## RuPtP (F-43m), (110) surface, 7.8 Å film
DFT-r2SCAN results
near-Fermi-level density of states (DOS, window half-width ≈ 0.2 eV): 0.488 states/eV per atom